Computed values

* Sr2CaIn3Bi6 [C2/m]: HSE06 hybrid DFT formation energy -0.45 eV/atom
* CdMgSi2As4 [I-4]: AM05+SOC (remark: doubtful: it includes the strain energy of another functional's geometry) formation energy -0.19 eV/atom
* BaMgAg2In2 [P-3m1]: HSE06 hybrid DFT formation energy -0.31 eV/atom
* ScTaMo4 [F-43m]: DFT (PBEsol) formation energy -0.02 eV/atom
* In2GeTe [I-42d]: PET-MAD-S 1.6 (machine-learned potential) formation energy -0.25 eV/atom
* V2Mg2IBr7 [Cm]: r2SCAN meta-GGA (remark: not the ground state; doubtful: it includes the strain energy of another functional's geometry) formation energy -1.57 eV/atom
* Zr3C2 [C2/m]: SCAN (remark: doubtful: it includes the strain energy of another functional's geometry) formation energy -0.93 eV/atom
* SnPd2Mg2Sr2Ge3 [C2]: r2SCAN meta-GGA formation energy -0.63 eV/atom
* AlAgZr2 [Pmm2]: r2SCAN meta-GGA formation energy -0.24 eV/atom
* AlPt2Nb [P4/mmm]: SevenNet-0 (machine-learned potential) formation energy -0.83 eV/atom
* RhMoP [P-62m]: MACE-MPA-0 (machine-learned potential) formation energy -0.56 eV/atom
* Sc2PN [R-3m]: MACE-MPA-0 (machine-learned potential) formation energy -1.57 eV/atom
* ZrHfB4 [Pmmm]: HSE06 hybrid DFT formation energy -1.10 eV/atom
* In4Pt5Pd3 [P-1]: r²SCAN+SOC (remark: doubtful: it includes the strain energy of another functional's geometry) formation energy -0.50 eV/atom
* GaS [Fmm2]: DFT-LDA formation energy -0.77 eV/atom [observed: GaS (P63/mmc): formation enthalpy = -209.2 kJ/mol (298.15 K)]
* Ga3AgSr2 [P-6m2]: DFT (PBEsol) formation energy -0.42 eV/atom
* FeC2N2S2 [P-1]: r²SCAN+rVV10 (remark: doubtful: the cell isn't fully relaxed) formation energy 0.08 eV/atom
* MgCdSe2 [I-42d]: DFT (PBEsol) formation energy -0.89 eV/atom
* Ir2SrBaGe6 [Amm2]: rev-vdW-DF2 (remark: doubtful: it includes the strain energy of another functional's geometry) formation energy -0.58 eV/atom
* Mg5In [P-62m]: DFT-LDA formation energy -0.07 eV/atom
* strontium nitride [C2/m]: HSE06 hybrid DFT formation energy -0.41 eV/atom [observed: Sr3N2 (phase not stated): formation enthalpy = -92 kcal/mol (298 K)]
* ScPt2Al [P63/mmc]: DFT-LDA (remark: doubtful: it includes the strain energy of another functional's geometry) formation energy -1.17 eV/atom
* Zn5CuNi2 [I4/mmm]: r²SCAN+rVV10 formation energy -0.16 eV/atom
* CuCaAs [P63/mmc]: HSE06 hybrid DFT formation energy -0.94 eV/atom
* Sb4SSeTe4 [Pm]: LAK (remark: doubtful: it includes the strain energy of another functional's geometry) formation energy -0.05 eV/atom
* Pb3Ga2La4Ge3 [C2]: PET-OMAD-S (machine-learned potential) formation energy -0.51 eV/atom
* B7P2As3Sb2 [R3m]: DFT (PBEsol) formation energy 0.06 eV/atom
* strontiofluorite (strontium fluoride): RPA@r²SCAN formation energy -4.20 eV/atom [observed: formation enthalpy = -1216 kJ/mol (298 K)]
* zirconium diantimonide [I4/mcm]: LAK formation energy -0.47 eV/atom
* GaAl3Y4O12 [P-1]: DFT-LDA (remark: doubtful: it includes the strain energy of another functional's geometry) formation energy -3.56 eV/atom
* NdTeSe2O [P4/nmm]: r2SCAN meta-GGA formation energy -1.57 eV/atom
* Ga3AuCa2 [Cm]: MACE-MPA-0 (machine-learned potential) formation energy -0.63 eV/atom